TiAgB (R-3m) was studied in DFT-r2SCAN, where its average QTAIM atomic volume of Ti equals 10.4 Å3, its average QTAIM atomic volume of Ag equals 20.1 Å3 and its average QTAIM atomic volume of B equals 8.9 Å3. Within DFT-r2SCAN, Na6SeO6 (R-3) is found to have an average QTAIM atomic volume of Na of 8.9 Å3, an average QTAIM atomic volume of Se of 7.0 Å3 and an average QTAIM atomic volume of O of 16.5 Å3. Within r²SCAN+U+rVV10, MoF5 (C2/c) is found to have an average QTAIM atomic volume of Mo of 9.0 Å3 and an average QTAIM atomic volume of F of 13.9 Å3. Within DFT-r2SCAN, Ba2PdGa10 (I4/mmm) is found to have an average QTAIM atomic volume of Ba of 25.7 Å3, an average QTAIM atomic volume of Pd of 20.7 Å3 and an average QTAIM atomic volume of Ga of 20.1 Å3. Within r²SCAN+rVV10, Tl3VS4 (I-43m) is found to have an average QTAIM atomic volume of Tl of 28.3 Å3, an average QTAIM atomic volume of V of 9.8 Å3 and an average QTAIM atomic volume of S of 29.1 Å3. WCl4 (P-1) was studied in r²SCAN+U+rVV10, where its average QTAIM atomic volume of W equals 13.2 Å3 and its average QTAIM atomic volume of Cl equals 27.5 Å3. Within DFT-r2SCAN, Ni4Rh3Ir4 (Immm) is found to have an average QTAIM atomic volume of Ni of 10.0 Å3, an average QTAIM atomic volume of Rh of 13.7 Å3 and an average QTAIM atomic volume of Ir of 15.0 Å3. TiCu2Au (F-43m) was studied in DFT-r2SCAN, where its average QTAIM atomic volume of Ti equals 9.7 Å3, its average QTAIM atomic volume of Cu equals 13.1 Å3 and its average QTAIM atomic volume of Au equals 20.9 Å3. Within DFT-r2SCAN, Ba2MgZn4Ge3 (P-4m2) is found to have an average QTAIM atomic volume of Ba of 26.0 Å3, an average QTAIM atomic volume of Mg of 8.8 Å3, an average QTAIM atomic volume of Zn of 20.3 Å3 and an average QTAIM atomic volume of Ge of 26.6 Å3. MgPd3Sn3 (R-3) was studied in DFT-r2SCAN, where its average QTAIM atomic volume of Mg equals 6.2 Å3, its average QTAIM atomic volume of Pd equals 23.0 Å3 and its average QTAIM atomic volume of Sn equals 23.0 Å3. Within r²SCAN+rVV10, C13H17NO3 (Cc) is found to have an average QTAIM atomic volume of C of 9.3 Å3, an average QTAIM atomic volume of H of 6.1 Å3, an average QTAIM atomic volume of O of 17.1 Å3 and an average QTAIM atomic volume of N of 12.7 Å3. Sr5Ru2N7 (P-1) was studied in DFT-r2SCAN, where its average QTAIM atomic volume of Sr equals 18.1 Å3, its average QTAIM atomic volume of Ru equals 13.9 Å3 and its average QTAIM atomic volume of N equals 17.7 Å3. Within r²SCAN+rVV10, Rb3Pu2HfS6 (C2/m) is found to have an average QTAIM atomic volume of Rb of 27.0 Å3, an average QTAIM atomic volume of Pu of 21.4 Å3, an average QTAIM atomic volume of Hf of 13.0 Å3 and an average QTAIM atomic volume of S of 30.6 Å3. Cs2MnNp2Se6 (C2/m) was studied in r²SCAN+rVV10, where its average QTAIM atomic volume of Cs equals 38.3 Å3, its average QTAIM atomic volume of Mn equals 13.4 Å3, its average QTAIM atomic volume of Np equals 20.2 Å3 and its average QTAIM atomic volume of Se equals 36.5 Å3. PtSi (I4/mcm) was studied in DFT-r2SCAN, where its average QTAIM atomic volume of Pt equals 27.5 Å3 and its average QTAIM atomic volume of Si equals 10.3 Å3. Within DFT-r2SCAN, Ba4Zn3In (Pmm2) is found to have an average QTAIM atomic volume of Ba of 35.7 Å3, an average QTAIM atomic volume of Zn of 35.1 Å3 and an average QTAIM atomic volume of In of 44.1 Å3. Na3LiZnTeO6 (C2) was studied in DFT-r2SCAN, where its average QTAIM atomic volume of Na equals 7.7 Å3, its average QTAIM atomic volume of Li equals 3.1 Å3, its average QTAIM atomic volume of Zn equals 9.1 Å3, its average QTAIM atomic volume of Te equals 8.6 Å3 and its average QTAIM atomic volume of O equals 14.4 Å3. BaSe2O5 (P2_1/c) was studied in DFT-r2SCAN, where its average QTAIM atomic volume of Ba equals 24.7 Å3, its average QTAIM atomic volume of Se equals 14.6 Å3 and its average QTAIM atomic volume of O equals 15.5 Å3. HfZr2Co2Pd2As4 (Pm) was studied in DFT-r2SCAN, where its average QTAIM atomic volume of Hf equals 13.6 Å3, its average QTAIM atomic volume of Zr equals 14.0 Å3, its average QTAIM atomic volume of Co equals 12.7 Å3, its average QTAIM atomic volume of Pd equals 18.6 Å3 and its average QTAIM atomic volume of As equals 20.6 Å3. Nb2CoIrGe2 (Pm) was studied in DFT-r2SCAN, where its average QTAIM atomic volume of Nb equals 14.2 Å3, its average QTAIM atomic volume of Co equals 14.3 Å3, its average QTAIM atomic volume of Ir equals 22.0 Å3 and its average QTAIM atomic volume of Ge equals 17.4 Å3. Within DFT-r2SCAN, Fe2CoIr5 (I4/mmm) is found to have an average QTAIM atomic volume of Fe of 9.2 Å3, an average QTAIM atomic volume of Co of 10.1 Å3 and an average QTAIM atomic volume of Ir of 15.8 Å3. Within r²SCAN+U+rVV10, Mn3GeBr8 (R-3m) is found to have an average QTAIM atomic volume of Mn of 12.3 Å3, an average QTAIM atomic volume of Ge of 17.0 Å3 and an average QTAIM atomic volume of Br of 34.5 Å3. Li3MnU2Se6 (C2/m) was studied in DFT-r2SCAN, where its average QTAIM atomic volume of Li equals 4.1 Å3, its average QTAIM atomic volume of Mn equals 13.2 Å3, its average QTAIM atomic volume of U equals 21.1 Å3 and its average QTAIM atomic volume of Se equals 34.6 Å3. Within r²SCAN+rVV10, Lu2GeI2 (R-3m) is found to have an average QTAIM atomic volume of Lu of 15.7 Å3, an average QTAIM atomic volume of Ge of 32.8 Å3 and an average QTAIM atomic volume of I of 44.5 Å3.